DFT results

formula	space group	system	functional	result
RbLiBeF4	P63, hexagonal	-	an optimally tuned hybrid (PBE-based, with a spin-orbit correction)	computed excess of the least direct gap over the band gap, by the optimally tuned hybrid 0.04 eV
Sr2NiIrO5	P4/mmm	no spin	r2SCAN	computed band gap 0.00 eV
ThOsO4Cl4	F-43m, cubic	-	r2SCAN+rVV10	density 3.28 g/cm³; cohesive energy 4.78 eV/atom
CoNiAl2	Fm-3m, cubic	-	r2SCAN	density 6.09 g/cm³; energy above competing phases -6 meV/atom; cohesive energy 4.75 eV/atom; states at Fermi level 0.21 per eV per atom
BaI8	Cmme, orthorhombic	-	PBE	density 2.83 g/cm³; cohesive energy 1.98 eV/atom
Ni3O4	Fd-3m	-	r2SCAN	formation energy -1.13 eV per atom
stannite-type Cu2ZnGeTe4	-	-	HSEsol	formation energy -0.28 eV per atom
NaFeS2	R3m, rhombohedral	-	r2SCAN	computed band gap 0.53 eV